Within r²SCAN, from the optical spectrum, tetragonal Fe$_4$Al$_3$ (I4/mmm, No. 139) is found to have an intraband plasma frequency of 3.24 eV.
hexagonal Pu$_2$ZnGa$_3$ (P6$_3$/mmc, No. 194) was studied in r²SCAN, from the optical spectrum, where its intraband plasma frequency equals 3.70 eV.
trigonal Bi$_4$InTe$_7$ (P-3m1, No. 164) was studied in r²SCAN+rVV10, from the optical spectrum, where its intraband plasma frequency equals 1.13 eV.
Within r²SCAN+rVV10, from the optical spectrum, orthorhombic Sc$_7$In$_3$ (Cmmm, No. 65) (wavelength: 633, thickness: 10) is found to have an intraband plasma frequency of 1.44 eV.
Within r²SCAN, from the optical spectrum, monoclinic Ca$_4$RhAu (C2/c, No. 15) is found to have an intraband plasma frequency of 2.74 eV.
orthorhombic Ca$_3$Ni$_2$Sn$_7$ (Cmmm, No. 65) (wavelength: 555, thickness: 200) was studied in PBEsol, from the optical spectrum, where its intraband plasma frequency equals 4.36 eV.
Within r²SCAN, from the optical spectrum, orthorhombic La$_3$In$_7$ (Cmmm, No. 65) is found to have an intraband plasma frequency of 3.24 eV.
Within r²SCAN, from the optical spectrum, orthorhombic Mn$_3$FeGe$_2$ (Ibam, No. 72) is found to have an intraband plasma frequency of 2.90 eV.